| crystal | symmetry | theory | result |
|---|---|---|---|
| Mg4Co7Sb6 | Im-3m | r2SCAN | N(EF) 0.24 per eV per atom |
| Ta2TiSe4S2 | No. 156 | r2SCAN+rVV10 | saturation magnetic polarisation Js 0.088 T; spin polarisation at the Fermi level -35 % |
| PtNi3LaB | No. 191 | r2SCAN | Drude plasma frequency 3.42 eV; root-mean-square Fermi velocity 4.03 ×10⁵ m/s; product of electrical resistivity ρ and carrier mean free path λ 18.7 ×10⁻¹⁶ Ω m²; lowest free-carrier plasma energy 2.19 eV; largest intraband plasma frequency 5.06 eV; product of resistivity and electron mean free path along the most favourable axis 9.34 ×10⁻¹⁶ Ω m² |
| KYN4H8 | No. 15 | r2SCAN | K-site Vzz 2.08 ×10²¹ V/m²; EFG asymmetry parameter η at the K site 0.59; absolute value of the nuclear quadrupole coupling constant of potassium 3.04 MHz; position of the highest-frequency peak in the potassium NQR spectrum 1.60 MHz; Y-site Vzz -2.79 ×10²¹ V/m²; EFG asymmetry parameter η at the Y site 0.81 |
| Zn6Ca11Sb12 | No. 12 | r2SCAN+rVV10 | formation energy -0.92 eV per atom |
| PdCo2Zr2Hf5 | No. 127 | r2SCAN | optical dielectric constant (real part, 633 nm) 3.9; ε2 at 633 nm 22 |
| cobalt hexafluoroarsenate (Co(AsF6)2) | No. 2 | r2SCAN+U+rVV10 | net magnetic moment μ 0.00 Bohr magnetons per atom |
| C8H8Br2CoN4 | No. 98 | r2SCAN+rVV10 | dE_g/dP -21.9 meV/GPa; computed volumetric deformation potential of the energy gap 0.43 eV; computed slope of the minimum direct gap vs. ln(V/V0) 0.40 eV; logarithmic volume derivative of the magnetic moment -0.01; B 19.6 GPa |
| Ga8Rh2Ni3 | No. 65 | r2SCAN | absorption cross section per unit volume of a small sphere in water from 400 to 700 nm 22 μm²/μm³; absorption cross section per unit volume of a small sphere in water from 700 to 1350 nm 4.0 μm²/μm³ |
| Ni2ScSi2 | No. 129 | r2SCAN | elastic stiffness C11 249 GPa; elastic stiffness C12 82.5 GPa; elastic stiffness C13 141 GPa; elastic stiffness C33 228 GPa; elastic stiffness C44 79.6 GPa; elastic stiffness C66 57.5 GPa |
| Li15N8H9 | No. 7 | r2SCAN | electron effective mass along a direction 9° from [10−1] 0.59 m_0; effective mass of electrons along the crystallographic b axis 0.62 m_0; electron effective mass along a direction 9° from [101] 0.66 m_0 |
| ZrLa2SrO6 | No. 146 | r2SCAN shifted to the HSE06 gap | n(E ⊥ c) at 589 nm 2.01; refractive index nc at 589 nm 1.97 |
| Dy3SmS6 | No. 11 | r2SCAN | energy separation between the two highest valence bands 0.35 eV |
| La4Rh7Ga6 | Im-3m | r2SCAN | absorption cross section per unit volume of a small sphere in water from 400 to 700 nm 13 μm²/μm³; absorption cross section per unit volume of a small sphere in water from 700 to 1350 nm 5.7 μm²/μm³ |
| Ni4Ti3P4 | No. 6 | r2SCAN | formation energy -1.02 eV per atom |
| K3CmSb2O6 | No. 164 | r2SCAN | absolute value of the nuclear quadrupole coupling constant of oxygen 4.67 MHz; position of the highest-frequency peak in the oxygen NQR spectrum 1.39 MHz |